With PET-OMat-S+D3(BJ) (machine-learned potential), we obtain for TaNb2AsO10 (Amm2, orthorhombic) (remark: without LO-TO splitting) a maximum zone-center phonon frequency (no LO-TO splitting) of 974 cm^-1.
With PET-OMAD-S (machine-learned potential), we obtain for Ti (P6/mmm, hexagonal) (remark: without LO-TO splitting) a maximum zone-center phonon frequency (no LO-TO splitting) of 205 cm^-1.
With DFT-PBEsol, we obtain for ZnN2H4S (P21, monoclinic) (remark: without LO-TO splitting) a maximum zone-center phonon frequency (no LO-TO splitting) of 3324 cm^-1.
With vdW-DF-C09, we obtain for NiBr2 (P42/mnm, tetragonal) (with the lattice vectors of CrBr2) (remark: without LO-TO splitting) a maximum zone-center phonon frequency (no LO-TO splitting) of 184 cm^-1.